Computed values

trigonal TiSi3O8 in P3m1, trigonal, -1.2% uniaxial strain parallel to [1-100] by rigid-ion Morse (force field) => energy relative to the unstrained cell -7.795 meV/atom, uniaxial stress, positive in tension 1.824 GPa
tetragonal LaMnAu2 in P4/mmm, tetragonal, (001)-plane biaxial strain: +2%, cell clamped out of plane by PBEsol (remark: doubtful) => energy relative to the unstrained cell 9.318 meV/atom
trigonal SnSi7C8 in P3m1, trigonal, shear strain of +1.5% between the [0001] and [1-100] directions by PET-OMat-S+D3(BJ) (machine-learned potential) => energy relative to the unstrained cell 1.025 meV/atom, shear stress 2.016 GPa
BiSbSe2Te, two-dimensional (2D) nanosheet, +2.25% in-plane biaxial strain by PBEsol => energy relative to the unstrained cell 7.286 meV/atom, mean in-plane stress, positive in tension 1.695 N/m
trigonal Mo2SeTe3 in P3m1, trigonal, -1% uniaxial strain parallel to [11-20] by PBE+D3(BJ) => energy relative to the unstrained cell 1.041 meV/atom, uniaxial stress, positive in tension -1.454 GPa
Mg3ZnS4 in Pm-3m, -0.75% biaxial strain in the (001) plane by RPBE => energy relative to the unstrained cell 0.996 meV/atom, mean in-plane stress, positive in tension -1.099 GPa
L12 FeNi3, uniaxial ε_[111] = +1.5%, ε_⊥ = 0 by EAM (force field) => energy relative to the unstrained cell 4.059 meV/atom, uniaxial stress, positive in tension 7.933 GPa
trigonal VMoN2 in P-3m1, trigonal, +1.5% biaxial strain parallel to (0001) by CHGNet 0.3.0 (machine-learned potential) => energy relative to the unstrained cell 3.199 meV/atom, mean in-plane stress, positive in tension 3.931 GPa
orthorhombic GeSc2SeTe3 in Imm2, orthorhombic, (001)-plane biaxial strain: -3.6%, cell clamped out of plane by PBE => energy relative to the unstrained cell 34.64 meV/atom, mean in-plane stress, positive in tension -5.993 GPa
monoclinic HfZr3Cu2 in P2/m, monoclinic, shear strain of +4.5% between the [001] and [010] directions by PET-OMat-S (machine-learned potential) => energy relative to the unstrained cell 6.434 meV/atom, shear stress 2.372 GPa
marcasite-type RuTe2 in Pnnm, +1.2% uniaxial strain along [100] by PBE+rVV10L => energy relative to the unstrained cell 1.282 meV/atom, uniaxial stress, positive in tension 1.522 GPa
hexagonal Ti3V2Si3 in P6_3/mcm, hexagonal, (10-10)-plane biaxial strain: +3%, cell clamped out of plane by CHGNet 0.3.0 (machine-learned potential) => energy relative to the unstrained cell 24.89 meV/atom, mean in-plane stress, positive in tension 9.024 GPa
cubic CdO in F-43m, cubic, (001)-plane biaxial strain: +1.5%, cell clamped out of plane by PBEsol => energy relative to the unstrained cell 4.343 meV/atom, mean in-plane stress, positive in tension 3.000 GPa
orthorhombic FeCoPdCu in Pmmm, orthorhombic, +3% biaxial strain parallel to (001) by PET-OMat-S (machine-learned potential) => energy relative to the unstrained cell 15.92 meV/atom, mean in-plane stress, positive in tension 6.216 GPa
hexagonal KNbSe2 in P6_3/mmc, hexagonal, -1% biaxial strain parallel to (0001) by PBEsol => energy relative to the unstrained cell 2.323 meV/atom, mean in-plane stress, positive in tension -1.480 GPa
LaAlO3 in I4/mcm, +1.5% shear strain between [110] and [001] by PBEsol => energy relative to the unstrained cell 0.499 meV/atom, shear stress 1.677 GPa
rhombohedral MgSnO3 in R32, rhombohedral, -2.4% uniaxial strain parallel to [11-20] by LDA => energy relative to the unstrained cell 4.529 meV/atom, uniaxial stress, positive in tension -5.416 GPa
In2Ga4PAs5 in Pm, +2.4% biaxial strain in the (001) plane by PBE => energy relative to the unstrained cell 10.72 meV/atom, mean in-plane stress, positive in tension 2.824 GPa
rhombohedral Hg2PI in R3m, rhombohedral, +2.4% uniaxial strain parallel to [11-20] by PBE+D3(BJ) => energy relative to the unstrained cell 1.761 meV/atom, uniaxial stress, positive in tension 0.870 GPa
pyrochlore Y2Hf2O7 in Fd-3m, cubic, +2% uniaxial strain parallel to [001] by SevenNet-0 (machine-learned potential) => energy relative to the unstrained cell 4.153 meV/atom, uniaxial stress, positive in tension 5.069 GPa
tetragonal YIn4N5 in I4/m, tetragonal, -1.5% biaxial strain parallel to (001) by GFN1-xTB (tight binding) => energy relative to the unstrained cell 13.85 meV/atom, mean in-plane stress, positive in tension -29.40 GPa
CsNiCl3-type CsCdBr3, shear strain of +3.6% between the [11-20] and [1-100] directions by CHGNet 0.3.0 (machine-learned potential) => energy relative to the unstrained cell 0.526 meV/atom, shear stress 0.136 GPa
rhombohedral HgZnSSe in R3m, rhombohedral, -1.5% biaxial strain parallel to (0001) by PET-OMat-S (machine-learned potential) => energy relative to the unstrained cell 3.560 meV/atom, mean in-plane stress, positive in tension -1.535 GPa
monoclinic In2GeSiO7 in Cm, monoclinic, +1.6% biaxial strain parallel to (100) by SevenNet-0 (machine-learned potential) => energy relative to the unstrained cell 3.736 meV/atom, mean in-plane stress, positive in tension 2.853 GPa